Ta3Mn8Al in P3m1 by r2SCAN -> mean Bader atomic volume of tantalum 16.0 Å^3, mean Bader atomic volume of manganese 13.2 Å^3, mean Bader atomic volume of aluminum 10.9 Å^3
Ba3Au3O (barium gold oxide) in C2/m by r2SCAN -> mean Bader atomic volume of barium 28.3 Å^3, mean Bader atomic volume of gold 37.2 Å^3, mean Bader atomic volume of oxygen 16.8 Å^3
intermetallic Pd5Pt2Zn2 in Cc by r2SCAN -> mean Bader atomic volume of palladium 15.2 Å^3, mean Bader atomic volume of platinum 17.4 Å^3, mean Bader atomic volume of zinc 10.8 Å^3
SrCaAuGa in Amm2 by r2SCAN -> mean Bader atomic volume of strontium 21.5 Å^3, mean Bader atomic volume of calcium 16.8 Å^3, mean Bader atomic volume of gold 39.5 Å^3, mean Bader atomic volume of gallium 34.8 Å^3
intermetallic NbV2Mo3 in P4/mmm by r2SCAN -> mean Bader atomic volume of niobium 14.6 Å^3, mean Bader atomic volume of vanadium 11.0 Å^3, mean Bader atomic volume of molybdenum 18.0 Å^3
intermetallic Y2ScRu2 in Immm by r2SCAN -> mean Bader atomic volume of yttrium 16.7 Å^3, mean Bader atomic volume of scandium 13.0 Å^3, mean Bader atomic volume of ruthenium 30.5 Å^3
Mg5Ag6Sn in Cmmm by r2SCAN -> mean Bader atomic volume of magnesium 6.3 Å^3, mean Bader atomic volume of silver 27.5 Å^3, mean Bader atomic volume of tin 24.8 Å^3
intermetallic HfGa2Al6 in C2/m by r2SCAN -> mean Bader atomic volume of hafnium 16.4 Å^3, mean Bader atomic volume of gallium 20.1 Å^3, mean Bader atomic volume of aluminum 15.6 Å^3
KRhF4 (potassium rhodium fluoride) in C2/c by r2SCAN -> mean Bader atomic volume of potassium 19.5 Å^3, mean Bader atomic volume of rhodium 12.1 Å^3, mean Bader atomic volume of fluorine 13.4 Å^3
Hf6C5 in C2/m by r2SCAN -> mean Bader atomic volume of hafnium 13.2 Å^3, mean Bader atomic volume of carbon 14.2 Å^3
intermetallic Ba2ZnIn7 in P-4m2 by r2SCAN -> mean Bader atomic volume of barium 29.8 Å^3, mean Bader atomic volume of zinc 23.3 Å^3, mean Bader atomic volume of indium 29.7 Å^3
Ti4C3S in P63/mmc by r2SCAN -> mean Bader atomic volume of titanium 8.2 Å^3, mean Bader atomic volume of carbon 13.0 Å^3, mean Bader atomic volume of sulfur 18.5 Å^3